Simulation summary

[HSE06 ΔSCF on r²SCAN geometries] germanium, substitutional Be, at the measured lattice, charge -2, atom: Ge with 1 Be at 2.24 Å and 3 Ge at 2.46 Å, 2.2 Å from the defect (remark: such values missed their lab check; one k-point can split like atoms by about 0.3 eV): core-level Ge 2p binding-energy shift (relative to the perfect crystal) = -0.91 eV